{"compound": "Pt3AgZn2", "space_group": "P4/mmm", "system": "neutral Ag vacancy, 24-atom cell", "method": "PBEsol", "density of states within about 0.4 eV of the Fermi energy [states/eV per atom]": 0.346}
{"compound": "Hf4Se5Te3", "space_group": "Pm", "method": "rVV10", "density of states within about 0.4 eV of the Fermi energy [states/eV per atom]": 0.179}